Ag2In4Ni2BiSb3 (C2); HSE06 (remark: doubtful: the cell and its end members may not have kept one structure); excess enthalpy over a mechanical mixture of F222 AgIn2NiBi2 and F222 AgIn2NiSb2: -8.761 meV per atom